DFT results

According to AM05, YScGa<sub>2</sub>N<sub>4</sub> in P4mm, no. 99 (remark: doubtful) has an orientationally averaged effective hole mass (harmonic average) of 0.393 m0.

According to MACE-MPA-0 (machine-learned potential), Ag<sub>2</sub>HgGeSe<sub>4</sub> in I-4, no. 82 has a lowest zone-center optical phonon frequency (negative if imaginary) of 16.71 cm-1.

According to PBEsol, RbHS in P2<sub>1</sub>/m, no. 11 ((010)-plane biaxial strain: +1.5%) (remark: doubtful: two programs disagree under PBEsol) has a static dielectric constant κ of 8.

At the rVV10 level, CaOCl in C2/m, no. 12 shows a B<sub>0</sub> of 32 GPa.

According to PBEsol, CuAsS in Pmn2<sub>1</sub>, no. 31 has a resistivity ρ at 300 K of 41 uOhm cm.

According to LDA, Na<sub>4</sub>AuIBrCl in P2/m, no. 10 (uniaxial strain ∥ [001]: +1.6%, transverse dimensions constant) has a calculated smallest direct gap of 2.325 eV.

At the optB88-vdW level, Zr3TiS8 in R-3m (at 8 GPa) shows an atomic volume of 20 Å^3/atom.

At the r2SCAN level, Cd3HgSb4As4 in R3m (+3% biaxial strain in the (0001) plane) (remark: without LO-TO splitting) shows a highest-frequency Γ mode without LO–TO splitting of 167 cm-1.